Simulation summary

We ran rev-vdW-DF2 on F-precovered Ir(111) (11.6 F per nm²) with adsorbed C2H5 (1.03 nm² cell) and found that its d_min(C–Ir), adsorbate C to surface Ir is 2.12 angstrom, its d_min(H–Ir), adsorbate H to surface Ir is 1.86 angstrom, its maximum C-H bond length within the adsorbate is 1.19 angstrom and its d(C–C) in the adsorbate is 1.50 angstrom. When the etch step (*Ge)(*GeH)2Ge• + Cl2(g) → (*Ge)(*GeH)2GeCl + Cl(g) (the dangling bond taking Cl from Cl2) on Ge(110) surface with each topmost Ge atom bonded to one H atom (1.36 nm² cell) is calculated with r2SCAN+rVV10 (remark: other bonds change too; without the halogen atom's spin-orbit coupling), the ZPE correction to the reaction energy (separated reactants → separated products) is 0.00 eV.